Computed values

compound & case & method & remark & Zn 1s XPS binding energy shift (initial-state approximation) referenced to the mean of all Zn sites in the defect-free film [eV] & ΔE$_{B}$(Zn 1s, initial state) with respect to the same site in the defect-free cell [eV] \\
\hline
amorphous InGaZnO4 & Zn atom (neighbours O at 1.90, 1.91 and 2.12 Å; H at 1.63 Å; nearest metal Ga at 3.00 Å; 1.63 Å from the defect) at an O vacancy holding two H (charge 0; as two H on metals; the missing O was bonded to 2 Ga and 1 Zn; nearest metals Ga at 1.7 Å, Ga at 1.9 Å, Zn at 2.0 Å, Zn at 3.8 Å and In at 3.9 Å) & DFT-r2SCAN & not checked against measurements; a learned potential made the glass; with the core hole its sign may differ & 0.71 & 0.36 \\